Computed values

* HF-induced Hf–O bond scission in HfF$_3$-OSi(OH)$_3$ (a cluster representing hafnium silicate) in water, 3 further explicit waters, etchant at 1 mol/L, a path on which the metal first binds the new group: PBE0-D3(BJ)/SMD//B3LYP-D4 (remark: this method missed its lab check; includes the metal's uptake of water; the metal may hold too few waters; forms with a further bridge, which can be much lower, were left out) G$_{rel}$ of the Hf–F bond-forming, H-transfer transition state TS1 (25 °C, zero at separated reactants) -28.5 kJ/mol, ΔG(INT1) at 25 °C relative to separated reactants (scissile bond intact, incoming non-water ligand coordinated to the metal) -68.1 kJ/mol, ΔG(separated reactants → Int2) at 25 °C, with the bond still intact and a new ligand other than water on the metal -76.8 kJ/mol, ΔG‡ for Hf-O bond cleavage via TS3 measured from the separated reactants at 25 °C -48.7 kJ/mol
* niobium disilicide (NbSi$_2$) (space group P6$_2$22), osmium-for-silicon substitution ($\mathrm{Os_{Si}}$): r2SCAN meta-GGA Bader charge on Os -1.08 e, μ(Os) 0 Bohr magnetons, V$_{rel}$ 4.1 Å^3, shortest Os-Si interatomic distance 2.54 Å, shortest Os-Nb interatomic distance 2.66 Å
* α-cristobalite SiO2(101) with 4.9 single silanols per nm², reaction O-H* + SnBr4 → O-SnBr3* + HBr (first ligand exchange), 1.63 nm² cell: HSE06-D3(BJ)//r2SCAN+rVV10 with a ωB97M-V cluster correction (remark: not checked against measurements) binding energy of the reactant to the surface (negative if bound) -0.73 eV, reaction energy with reactants and products at infinite separation 0.31 eV, reaction energy from isolated reactants to adsorbed products (before desorption) -0.17 eV, energy required to desorb the gaseous product 0.48 eV
* diffusion of the pair of substitutional S and a vacancy on Al sites along the coincidence interface of Al3Sc(111) with Ti-terminated TiN(111), matched at 1:4 surface cells, rotated by 0°, TiN strained by -3.4% and -3.4%: RPBE (remark: the same calculation in r2SCAN missed its lab check; an idealized interface) segregation energy relative to the same defect in bulk Al$_3$Sc (negative = favourable) -0.34 eV
* C$_2$H$_4$ on the fully Si–Cl terminated Si(111) surface, coverage 0.87 per nm², intact: rev-vdW-DF2//r2SCAN+rVV10 (remark: not checked against measurements) adsorption energy (negative if bound) -0.15 eV
* amorphous Ga-Zn oxide (Ga:Zn = 5:1), O atom (bonded to 3 Ga; 3.73 Å from the defect) at interstitial H (charge +1; as a hydroxyl; nearest metals Ga at 2.3 Å, Ga at 2.8 Å, Ga at 2.9 Å, Zn at 2.9 Å and Ga at 3.1 Å): LAK on r2SCAN geometries (remark: such values missed their lab check; a learned potential made the glass) ¹⁷O quadrupole coupling constant (C_Q) 4.74 MHz
* fluorinated wurtzite ZnO(0001), with 5.6 bridging F per nm², surface Zn atom (bonded to 3 O, and to Cl of the adsorbate; 1.1 Å below the adsorbate-free surface's top heavy atom; one of 3 alike) beside reacted SiMe3Cl (split into C3H9FSi (with F from the slab, with no bond to the surface) and Cl (on Zn)), coverage 0.92 per nm²: r2SCAN+rVV10 (remark: the slab has an unscreened polarization field; other products may be lower) shortest Zn-O bond distance 1.98 Å, longest Zn–O bond length 2.05 Å, Zn(surface)-Cl(adsorbate) bond distance 2.54 Å
* an extra W atom in amorphous GeS2, charge +1, Fermi level at mid-gap, mean over cells' lowest sites: r2SCAN+rVV10 on r2SCAN geometries (remark: not checked against measurements; a learned potential made the glass; charge or spin leaves the guest in some cells; the guest binds to a flaw of the glass in some cells; an electronic state is unsure) solution energy with respect to elemental bulk W -0.33 eV, insertion energy relative to an isolated W atom -8.69 eV
* 4H-SiC(0001):H, one H atom per outermost Si, reaction Si-H* + SiH3(NiPr2) → Si-SiH3* + HNiPr2 (ligand exchange on a hydrogen-ended surface), 0.98 nm² cell: r2SCAN+rVV10 (remark: on the hexagonally stacked one of this polytype's two terraces) change in slab dipole per cell along the outward normal from before to after the step, once any volatile product has left 0.00 e Å
* ordered In$_{0.25}$Al$_{0.75}$As (space group P$\bar{4}$3m), platinum-for-indium substitution ($\mathrm{Pt_{In}}$), an ordered alloy, with the pure elements as reservoirs: HSE06 hybrid DFT (remark: a hybrid suits this metal reservoir poorly; not checked against measurements) E$_{form}$ (E$_F$ at midgap) 1.86 eV, lowest-formation-energy charge state at midgap 0.00 e, ΔE$_f$(q = +1) with the Fermi energy at the VBM 1.37 eV, ΔE$_f$(q = 0) with the Fermi energy at the VBM 1.86 eV, ΔE$_f$(q = -1) with the Fermi energy at the VBM 2.96 eV, ΔE$_f$(q = -2) with the Fermi energy at the VBM 4.55 eV
* fourth intermediate in the aqueous cleavage of the B-N bond of B(NH2)2-NHB(NH2)2 (a cluster model of boron nitride) by water (helped by H3PO4), 3 further explicit waters, etchant at 1 mol/L, associative path; at this point: adduct: ωB97M-V/SMD//B3LYP-D4 B-N WBO (bond to leaving group) 0.66, IAO-derived charge of the boron center 0.79 e, IAO-derived partial atomic charge on the N being displaced -0.72 e, B-O WBO (newly formed bond) 0.88
* Ru(C$_6$H$_6$) adsorbate on the Al/Ru-terminated RuAl(110) facet: rev-vdW-DF2 (remark: this method missed its lab check) formation energy referenced to solid Ru and gas-phase CH$_4$ and H$_2$ 5.77 eV
* (100)-oriented HfF$_4$ surface, ligand transfer F* + Ga(CH3)3 → CH3* + GaF(CH3)2, which hands CH3 to a top Hf atom (originally bonded to 6 F), 1.52 nm² cell: transition-state theory on HSE06-D3(BJ)//r2SCAN+rVV10 (remark: r2SCAN+rVV10 missed its lab check on barriers; a lower path may exist; the products lie above the transition state) log10 of the unimolecular rate constant in s⁻¹ at 150 °C, adsorbed state to transition state 10.9, log10 of the unimolecular rate constant in s⁻¹ at 250 °C, adsorbed state to transition state 11.2, log10 of the unimolecular rate constant in s⁻¹ at 350 °C, adsorbed state to transition state 11.3
* aqueous conversion of [Bi(C2H7NO)(OH)(H2O)3]²⁺ (pentagonal pyramidal, singlet, ligand bound by 1 alcohol OH and 1 amine N, protonated at coordinated alcohol O) to [Bi(C2H6NO)(H2O)5]²⁺ (pentagonal bipyramidal, singlet, ligand bound by 1 alcohol O and 1 amine N), balanced by liquid water; ligand, in any protonation state: ethanolamine: ωB97M-V/SMD//B3LYP-D4 with 12 explicit outer waters and a learned potential's vibrations (remark: not checked against measurements; unsure by about 10 kJ/mol) standard Gibbs free energy change at 25 °C 6.0 kJ/mol
* ZrO$_2$:Sr,Nb (3.12 and 6.25 cat%, respectively) in the monoclinic P21/c phase, stress-free, one quasi-random Zr29Nb2SrO64 cell: DFT (PBEsol) (remark: not checked against measurements) energy referenced to the polar Pca21 structure -46.3 meV per formula unit
* amorphous ternary oxide containing indium and zinc in a mole ratio of 5 to 1, In atom (bonded to 4 O; 3.07 Å from the defect) at interstitial H (charge +1; as a hydroxyl; nearest metals In at 2.6 Å, In at 2.7 Å, In at 2.8 Å, In at 2.9 Å and In at 3.1 Å): r2SCAN meta-GGA (remark: not checked against measurements; a learned potential made the glass; without the cell's charged background, about 0.2 eV higher per unit of positive charge; with the core hole its sign may differ) In 1s binding energy shift in the initial-state approximation, relative to the In mean in the pristine film 0.00 eV, change in the atom's initial-state In 1s binding energy on introducing the defect 0.04 eV
* aluminum nitride (AlN), manganese-for-aluminum substitution ($\mathrm{Mn_{Al}}$), charge 0, spin 2, about C3v symmetry, nucleus: Al with 4 N at 1.89 to 1.92 Å, 4.93 Å from the atom with the most spin: HSE06 hybrid DFT e²qQ/h of ²⁷Al 2.79 MHz, η 0.00, net unpaired spin inside the atomic Voronoi polyhedron 0.000 electrons
* otherwise H-saturated Ge(110), reaction Cl* + H* → HCl(g) (recombinative desorption) at two top atoms that face each other across a trough (Ge-Cl and Sn-H), 1.36 nm² cell: RPBE//r2SCAN+rVV10 (remark: r2SCAN+rVV10 missed its lab check on barriers; no saddle was found) energy barrier 1.24 eV
* reaction in water in which HF and H$_3$O⁺ jointly split the Ti–N bond of a TiF$_3$-NHTi(OH)$_3$ cluster mimicking an oxidized titanium nitride surface, 3 further explicit waters, etchant at 1 mol/L, its parts already together, a path on which the metal first binds the new group: B3LYP-D4/C-PCM (remark: this method missed its lab check; the metal has fewer neighbors than in many solids, so may react far more easily than its film; the metal may hold too few waters; ωB97M-V's barriers on metals are below measured ones; forms with a further bridge, which can be much lower, were left out) Gibbs free energy increase at 25 °C between the two points that define the ωB97M-V barrier 28.3 kJ/mol
* 6-atom Pd cluster on TiN(111) capped by 1 ML F occupying the N sites of the following layer, lowest form found, unreacted with the surface: DFT (PBEsol) (remark: the same calculation in r2SCAN+rVV10 missed its lab check; rests on an intact structure that is metastable against reacting with the surface; the program warned about an electronic state; an idealized termination) cluster binding energy per atom vs. separated adatoms on the surface (positive = bound) 1.33 eV, detachment energy of one atom to an isolated adatom 2.31 eV, excess energy per atom relative to the bulk metal 2.13 eV, E$_b$/n relative to isolated gas-phase atoms (positive = bound) 2.32 eV, energy to split into supported clusters of 4 and 2 atoms 4.22 eV
* am-HfO$_2$ with a surface OH concentration of 6.7 per nm², surface Hf atom (bonded to 6 O, and to C of the adsorbate; 3.1 Å below the adsorbate-free surface's top heavy atom; one of 2 alike) beside intact adsorbed CH2, coverage 0.84 per nm²: r2SCAN+rVV10 (remark: one small patch, and a learned potential made the glass; at best metastable, as a reacted form is lower; a bond of the surface opens) shortest Hf-O bond distance 2.02 Å, longest Hf–O bond length 2.24 Å, Hf(surface)-C(adsorbate) bond distance 2.54 Å
* a shorted capacitor of wurtzite Al0.67Sc0.33N (0001) between Pt(111) electrodes, 8 cation planes thick, ordered alloy with zigzag chains of the rarer cation, fcc Pt strained to fit the film, abrupt single-domain model, with Nb in place of the metal of the electrode's first plane at its top interface, polarized away from the top interface: PBEsol on r2SCAN+rVV10 geometries (remark: the same calculation in HSE06 missed its lab check; an electrode reconstructed) Φ$_n$ (P pointing away from the interface) 0.62 eV, electron Schottky barrier height with polarization pointing toward the interface 1.95 eV, p-type SBH (polarization away from the interface) 2.30 eV, E$_F$ − E$_V$ at the interface that the polarisation points towards 0.97 eV
* Al(iPr-amd)I2 adsorbed on Al-terminated Ni2Al3(10-11), iPr-amd: N,N'-diisopropylacetamidinate: detailed balance with unit sticking on rev-vdW-DF2 (remark: this method missed its lab check on binding energies; some starts fell apart, so it may be short-lived) log10 of the desorption rate constant in s⁻¹ at 200 °C -2.2, log10 of the desorption rate constant in s⁻¹ at 300 °C 1.7, log10 of the desorption rate constant in s⁻¹ at 400 °C 4.5
* the reaction cyclo[CH2CH2CH2CH2CH2CH]* → cyclo[CH2CH2CH2CH2CHCH]* + H* on Si/Ti-terminated C54-TiSi2(131) (axes a < b < c): harmonic transition-state theory on RPBE//rev-vdW-DF2 log₁₀ of the forward rate constant k$_f$ (s⁻¹) at 200 °C 5.5, log₁₀ of the forward rate constant k$_f$ (s⁻¹) at 300 °C 7.0, log₁₀ of the forward rate constant k$_f$ (s⁻¹) at 400 °C 8.0, lg(k$_{rev}$/s⁻¹) at 300 °C, site-normalised, unit coverages 10.9
* amorphous In-Ga-Zn-O (In:Ga:Zn = 1:2:1), Ga atom (neighbours O at 1.83, 1.86 and 1.92 Å; H at 1.54 Å; nearest metal In at 3.09 Å; 1.54 Å from the defect) at an O vacancy holding two H (charge 0; as two H on metals; the missing O was bonded to 2 Ga and 1 Zn; nearest metals Ga at 1.7 Å, Zn at 2.6 Å, Ga at 2.6 Å, Ga at 3.1 Å and Ga at 3.1 Å): HSE06 ΔSCF on r2SCAN geometries (remark: not checked against measurements; a learned potential made the glass; includes a lasting rearrangement of the glass) Ga 2p BE shift vs. mean Ga BE of the defect-free film 0.18 eV
* V_O with added H near the a-Al$_2$O$_3$/a-SiO$_2$ interface, 1.7 Å into the amorphous SiO2 from interface 1: TASK (remark: one site in one model; the same calculation in HSE06 missed its lab check) defect level (+1/-1) above E$_V$ of a-Al$_2$O$_3$ 4.58 eV
* P_In near the Al$_2$O$_3$/In-terminated InP(001) interface, 0.4 Å into the InP from interface 1, the upper cation-terminated (001) face of InP against Al2O3, at a site bonded to 3 O + 2 P: r2SCAN meta-GGA (remark: one site in one model; one charge is only metastable; a charge may be bound only by the small cell; the same calculation in HSE06 missed its lab check) E(0/-1) − E$_V$, with E$_V$ of InP 1.57 eV, E(0/-2) − E$_V$, with E$_V$ of InP 1.41 eV
* antipolar orthorhombic (Pbca) HfO2 with Ba on 6.25% of the cation sites and compensating vacancies on 3.12% of the O sites, clamped to the polar phase's (111) plane at -2% biaxial strain, in its own lowest orientation, one quasi-random Hf30Ba2O62 cell: HSE06 on r2SCAN+rVV10 geometries (remark: not checked against measurements) calculated E$_{gap}$ (counting any defect levels) 5.74 eV
* TiRu (space group Pm$\bar{3}$m), vacancy-mediated migration of antimony, on Ru's site, paired with a vacancy of Ru: PBEsol on r2SCAN geometries (remark: not checked against measurements; a structure wasn't relaxed in its final electronic state) vacancy–solute binding energy, positive for attraction 0.27 eV
* the gas-phase oxidative addition PtCl2(CO)2 + H2S → PtH(SH)Cl2(CO)2: transition-state theory with Eckart tunneling on ωB97M-V//ωB97X-D3(BJ) (remark: this method missed its lab check on rates; may be far slower at low pressure) log₁₀[k$_∞$(100 °C)/(cm³ molec⁻¹ s⁻¹)] -35.9, log₁₀[k$_∞$(200 °C)/(cm³ molec⁻¹ s⁻¹)] -31.1, log₁₀[k$_∞$(300 °C)/(cm³ molec⁻¹ s⁻¹)] -28.0, log₁₀[k$_∞$(400 °C)/(cm³ molec⁻¹ s⁻¹)] -25.8
* reaction Pt(CH3)2(CO)2(g) + chd(g) → Pt(s) + C6H6(g) + 2 CO(g) + 2 CH4(g), chd: 1,3-cyclohexadiene: RPBE//rev-vdW-DF2 (remark: this method missed its lab check, putting depositions too far uphill) electronic energy change of the reaction, ΔE -0.96 eV, free energy change of the reaction at 200 °C, 1 bar of each gas -2.84 eV, free energy change of the reaction at 300 °C, 1 bar of each gas -3.20 eV, free energy change of the reaction at 400 °C, 1 bar of each gas -3.54 eV
* Si-rich a-SiN:H with 13 at.% H (Si$_{52}$N$_{56}$H$_{16}$ model), one N2 molecule: transition-state theory on PBE0-D3(BJ) on r2SCAN+rVV10 geometries (remark: not checked against measurements; the glass is a bond-switching model; for the intact gas, which may also react with the glass; may be too low, as a cell with no path isn't counted; uncertain by an order of magnitude or more; a real film may be far more permeable; in some cells the gas reacts beyond the saddle, or the gas is partly an ion, which semilocal DFT favours) common logarithm of the infinite-dilution permeability in mol m⁻¹ s⁻¹ Pa⁻¹ at T = 25 °C (median of 3 supercells) -89.4, common logarithm of the infinite-dilution permeability in mol m⁻¹ s⁻¹ Pa⁻¹ at T = 200 °C (median of 3 supercells) -62.1, common logarithm of the infinite-dilution permeability in mol m⁻¹ s⁻¹ Pa⁻¹ at T = 400 °C (median of 3 supercells) -48.2